First-principles data

Within ωB97M-V//PBE0-D3(BJ), the gas-phase reaction SeMe2 → SeMe + Me is found to have a bond dissociation enthalpy (BDE) at 298 K of 257.3 kJ mol⁻¹, a ΔG_rxn at 298 K and 1 bar of 213 kJ mol⁻¹, a ΔG_rxn at 500 K and 1 bar of 182 kJ mol⁻¹ and a ΔG_rxn at 700 K and 1 bar of 151 kJ mol⁻¹.
Within ωB97M-V//PBE0-D3(BJ), the gas-phase reaction SiF3(OSiMe3) → SiF3 + OSiMe3 (remark: not checked against measurements) is found to have a bond dissociation enthalpy (BDE) at 298 K of 610.3 kJ mol⁻¹, a ΔG_rxn at 298 K and 1 bar of 558 kJ mol⁻¹, a ΔG_rxn at 500 K and 1 bar of 521 kJ mol⁻¹ and a ΔG_rxn at 700 K and 1 bar of 483 kJ mol⁻¹.